Computed values

According to B3LYP-D4/C-PCM, the third intermediate in the aqueous cleavage of the Ti-O bond of Ti(OH)3-OSi(OH)3 (a cluster model of a silicate of Ti) by H2O2 (keeping its O-O bond) (3 further explicit waters, etchant at 1 mol/L, a path on which the metal first binds the new group; at this point: with the bond whole and a new group other than water on the metal) has a length of the Ti–O bond to the leaving group of 1.857 Å.